Calculated properties

C$_6$H$_5$FN$_2$O$_4$ (Pc, monoclinic); r2SCAN+rVV10; main component V$_{zz}$ of the EFG tensor at F 29.2 ×10²¹ V/m²; EFG asymmetry (F) 0.12
Ca$_2$IrO$_6$Ti (P2$_1$/c, monoclinic); r²SCAN; main component V$_{zz}$ of the EFG tensor at Ca -2.01 ×10²¹ V/m²; EFG asymmetry (Ca) 0.39; absolute value of eQV_zz/h at the calcium nucleus 1.99 MHz; highest NQR transition frequency for Ca 0.419 MHz; main component V$_{zz}$ of the EFG tensor at Ti -0.69 ×10²¹ V/m²; EFG asymmetry (Ti) 0.69
RbYO2 (R-3m); r²SCAN; main component V$_{zz}$ of the EFG tensor at Rb -12.7 ×10²¹ V/m²; EFG asymmetry (Rb) 0.00; absolute value of eQV_zz/h at the rubidium nucleus 41.1 MHz; highest NQR transition frequency for Rb 20.5 MHz; main component V$_{zz}$ of the EFG tensor at Y 8.98 ×10²¹ V/m²; EFG asymmetry (Y) 0.00
Ag$_2$BGaO$_4$ (I$\bar{4}$, tetragonal); r²SCAN; main component V$_{zz}$ of the EFG tensor at Ga -0.127 ×10²¹ V/m²; EFG asymmetry (Ga) 0.00; absolute value of eQV_zz/h at the gallium nucleus 0.527 MHz; highest NQR transition frequency for Ga 0.264 MHz; main component V$_{zz}$ of the EFG tensor at B 0.008 ×10²¹ V/m²; EFG asymmetry (B) 0.00